DFT results

According to HSE06 hybrid DFT, an O vacancy in amorphous InGaZnO4 (cooled at 270 K/ps) (168-atom sample no. 6) (remark: a learned potential made the glass; not checked against measurements) has an effective long-range hopping barrier with the deepest site as energy zero, charge +2 of 1.28 eV.